Calculated properties

- Cs2InCrI6 [Fm-3m], (110) surface, 12.5 Å film: HSE06 (remark: not the ground state) electron affinity χ 4.97 eV
- CuMnBiSe3 [P21/m], (010) surface, 5.9 Å film: PBEsol (remark: not the ground state) electron affinity χ 4.31 eV
- Zr2TiS6 [C2/m, #12], two-dimensional (2D) nanosheet, 1 monolayer: LDA electron affinity χ 5.80 eV
- ordered W0.5Mo0.5S0.5Se1.5 [Pm, #6], two-dimensional (2D) nanosheet, 1 monolayer: rev-vdW-DF2 (remark: doubtful) electron affinity χ 4.20 eV
- SrVO3 [P2_1/m, #11], (010) face, 5.9 Å thin film: HSEsol electron affinity χ 1.44 eV
- Ga2MnWO8 [Cmmm], (010) surface, 10.0 Å film: r²SCAN+rVV10 electron affinity χ 6.37 eV
- half-Heusler ZrPdGe, (110) face, 4.3 Å thin film: r2SCAN electron affinity χ 3.68 eV
- lanthanum orthovanadate [P4/nbm, #125], (100) face, 11.5 Å thin film: MS-B86bl electron affinity χ 3.65 eV
- Ag5Te2Se [C2/c, #15], (110) face, 8.7 Å thin film: PBEsol electron affinity χ 5.20 eV
- ScInS3 [P2_1/m, #11], two-dimensional (2D) nanosheet, 2 ML: HSEsol electron affinity χ 4.22 eV
- HgZn3S3Se [R3m], (11-20) surface, 7.8 Å film: HISS electron affinity χ 3.77 eV
- Cs2HfCl4Br2 [C2/m, #12], (100) face, 6.4 Å thin film: HISS+SOC electron affinity χ 1.69 eV
- CaCu2GeS4 [I-42m, #121], (100) face, 5.8 Å thin film: PBEsol electron affinity χ 3.73 eV
- ordered Cd0.4Hg0.6Te [Imm2, #44], (100) face, 9.2 Å thin film: r2SCAN electron affinity χ 4.07 eV
- MgCd2S3 [Immm, #71], (001) face, 11.3 Å thin film: r²SCAN+rVV10 electron affinity χ 4.68 eV
- In2STe2 [Imm2, #44], (100) face, 4.4 Å thin film: EV93 electron affinity χ 3.28 eV
- Na2UO4 [Pbam], (100) surface, 14.2 Å film: HISS+SOC electron affinity χ 3.06 eV
- SnGe2 [Imma, #74], (110) face, 4.0-Å-thick slab passivated with hydrogen: vdW-DF3-opt2 electron affinity χ 3.05 eV
- Ca5MgS6 [C2/m, #12], (010) face, 17.7 Å thin film: r2SCAN electron affinity χ 1.81 eV
- wurtzite indium mononitride, (10-10) face, 6.1 Å thin film: PBEsol electron affinity χ 4.62 eV; vs expt.: InN (P63mc): electron affinity 5.8 eV (approximate value)
- ordered Hg0.2Zn0.8Se0.2Te0.8 [R3m, #160], (11-20) face, 8.6 Å thin film: HSE06 electron affinity χ 3.54 eV
- CsSrSbBr6 [P312, #149], (11-20) face, 11.4 Å thin film: vdW-DF2 (remark: doubtful: the cells may differ in a second way, such as a distortion that only some of them made, so their differences needn't come from the stated change) electron affinity χ 4.32 eV
- MnSbS2Cl [Pnma, #62], (010) face, 3.8 Å thin film: r2SCAN (remark: not the ground state) electron affinity χ 3.95 eV
- ordered In0.5Ga0.5S0.5Se0.5, magnesium atom occupying a gallium lattice site (Mg_Ga) in a sheet, substituted fraction x = 1/9: HSE06 (remark: doubtful) electron affinity χ 5.03 eV
- Pd2GeO6, neutral oxygen-site vacancy (V_O) (next to 2 Ge and 1 Pd) in a sheet, 27-atom supercell: HISS (remark: doubtful) electron affinity χ 5.96 eV
- Ba5P4 [Cmce, #64], (001) face, 8.3 Å thin film: HSE12s electron affinity χ 1.16 eV
- Pb3CdSnTe5 [Cm, #8], (010) face, 9.0 Å thin film: PBEsol electron affinity χ 3.97 eV
- Rb2PdN2O4Cl2 [Cmce, #64], (100) face, 7.6 Å thin film: LDA electron affinity χ 3.28 eV
- RbGaPH [P3m1], (11-20) surface, 5.9 Å film: LDA electron affinity χ 2.21 eV
- TlHF2 [I4/mcm], (100) surface, 14.6 Å film: vdW-DF3-opt2 electron affinity χ 3.51 eV
- Al2BAs3 [Imm2, #44], (010) face, 11.4 Å thin film: HSE06 electron affinity χ 3.81 eV
- TiGeO4 [I-4m2, #119], (100) face, 9.3 Å thin film: LDA electron affinity χ 4.81 eV